Simulation summary

BrLuS (Pmmn, orthorhombic) was studied in DFT-PBEsol (remark: doubtful: it includes the strain energy of another functional's geometry), where its enthalpy of formation equals -2.05 eV atom⁻¹.
Within PBE+U, Li<sub>2</sub>NiO<sub>8</sub>V<sub>3</sub> (P31c, trigonal) is found to have an enthalpy of formation of -2.31 eV atom⁻¹.
Within DFT-PBE, Mn2NiMgAl4 (Pmmm) is found to have an enthalpy of formation of -0.22 eV atom⁻¹.
CrF<sub>6</sub>Rb<sub>3</sub> (I4/mmm, tetragonal) was studied in DFT-PBEsol, where its enthalpy of formation equals -2.71 eV atom⁻¹.
Within DFT-PBE, Ta2W2MoN5 (P3m1) (remark: doubtful: it includes the strain energy of another functional's geometry) is found to have an enthalpy of formation of -0.53 eV atom⁻¹.
Within DFT-PBEsol, MnPtSb (F-43m) is found to have an enthalpy of formation of -0.30 eV atom⁻¹.
Within DFT (LDA), NbReS<sub>8</sub>SnW (Pmm2, orthorhombic) is found to have an enthalpy of formation of -0.64 eV atom⁻¹.
Within DFT-PBEsol, CaH<sub>6</sub>KLu (P-6m2, hexagonal) is found to have an enthalpy of formation of -0.41 eV atom⁻¹.
Within DFT-PBEsol, GePdTi (P4/nmm, tetragonal) (remark: doubtful: it includes the strain energy of another functional's geometry) is found to have an enthalpy of formation of -0.47 eV atom⁻¹.
Si<sub>4</sub>Ti<sub>2</sub>VZr (Pmmm, orthorhombic) was studied in PET-OMAD-S (machine-learned potential), where its enthalpy of formation equals -0.52 eV atom⁻¹.
ordered In<sub>0.5</sub>Ga<sub>0.5</sub>Te (I222, orthorhombic) was studied in DFT-PBE (remark: doubtful: it includes the strain energy of another functional's geometry), where its enthalpy of formation equals -0.25 eV atom⁻¹.
AlInN<sub>3</sub>Sc (Cm, monoclinic) (Cm-type order, 29% pairs of dissimilar atoms) was studied in PET-MAD-S 1.6+D3(BJ) (machine-learned potential), where its enthalpy of formation equals -1.26 eV atom⁻¹.
Within PET-OMat-S (machine-learned potential), Al<sub>4</sub>B<sub>7</sub>GaN<sub>12</sub> (P3m1, trigonal) is found to have an enthalpy of formation of -0.91 eV atom⁻¹.
ordered Ga<sub>0.6</sub>Al<sub>0.4</sub>P<sub>0.6</sub>As<sub>0.4</sub> (R3m, rhombohedral) was studied in MACE-MPA-0 (machine-learned potential), where its enthalpy of formation equals -0.46 eV atom⁻¹.
Pt<sub>3</sub>S<sub>2</sub>Se<sub>4</sub> (C2/m, monoclinic) (C2/m-type order, 50% pairs of dissimilar atoms) was studied in optB88-vdW (remark: doubtful: it includes the strain energy of another functional's geometry), where its enthalpy of formation equals -0.39 eV atom⁻¹.
Within PET-OMat-S (machine-learned potential), LaBrCl2 (Pm) is found to have an enthalpy of formation of -2.48 eV atom⁻¹.
Within rev-vdW-DF2, In3Ge2 (R-3m) (remark: doubtful: it includes the strain energy of another functional's geometry) is found to have an enthalpy of formation of 0.15 eV atom⁻¹.
Within SevenNet-l3i5 (machine-learned potential), MgZnO2 (P3m1) (P3m1 order with 17% unlike pairs) is found to have an enthalpy of formation of -2.03 eV atom⁻¹.
BaO<sub>2</sub>STi (P4/mmm, tetragonal) was studied in DFT-PBEsol, where its enthalpy of formation equals -2.45 eV atom⁻¹.
Within MACE-MPA-0 (machine-learned potential), Ag<sub>2</sub>CeP<sub>2</sub> (P4/nmm, tetragonal) is found to have an enthalpy of formation of -0.37 eV atom⁻¹.
Within DFT-PBEsol, AuAlTe2 (P3m1) is found to have an enthalpy of formation of -0.13 eV atom⁻¹.
Within PBE+D3(BJ), ordered MgS<sub>0.4</sub>Se<sub>0.4</sub>Te<sub>0.2</sub> (I-4m2, tetragonal) is found to have an enthalpy of formation of -1.17 eV atom⁻¹.
Within SevenNet-0 (machine-learned potential), Ag<sub>2</sub>As<sub>3</sub>CsIn<sub>2</sub> (P-4m2, tetragonal) is found to have an enthalpy of formation of -0.19 eV atom⁻¹.
Within DFT-r2SCAN, Mg3Y2In3 (P-6m2) (remark: doubtful: it includes the strain energy of another functional's geometry) is found to have an enthalpy of formation of -0.07 eV atom⁻¹.
Within PW91, As<sub>2</sub>Ga<sub>3</sub>P (I-4m2, tetragonal) is found to have an enthalpy of formation of -0.37 eV atom⁻¹.
Within PW91, Ge2Sb2Te5 (P1) (P1 order with 50% unlike pairs) (remark: doubtful: it includes the strain energy of another functional's geometry) is found to have an enthalpy of formation of -0.08 eV atom⁻¹. As measured, Ge2Sb2Te5 (layered tetradymite-like, P-3m1) has a formation enthalpy of -96.16 kJ/mol (298 K, silver-saturated, extrapolated from 455-505 K, EMF of galvanic cells).
Al<sub>6</sub>CuNi (P-6m2, hexagonal) was studied in DFT (LDA), where its enthalpy of formation equals -0.12 eV atom⁻¹.
O<sub>6</sub>Si<sub>2</sub>Zr (C2, monoclinic) was studied in DFT-PBEsol, where its enthalpy of formation equals -3.00 eV atom⁻¹.
Within DFT-PBEsol, ordered Cd<sub>0.25</sub>Mg<sub>0.75</sub>S<sub>0.875</sub>Se<sub>0.125</sub> (Cm, monoclinic) is found to have an enthalpy of formation of -1.19 eV atom⁻¹.
CrHfN<sub>3</sub>Zr (I4mm, tetragonal) was studied in DFT-PBE, where its enthalpy of formation equals -1.26 eV atom⁻¹.
Within revPBE, MgNb<sub>2</sub>O<sub>9</sub>Sr<sub>3</sub> (P-3m1, trigonal) is found to have an enthalpy of formation of -2.79 eV atom⁻¹.
Within DFT-PBEsol, CuGa<sub>6</sub>Ru (P-6m2, hexagonal) is found to have an enthalpy of formation of -0.08 eV atom⁻¹.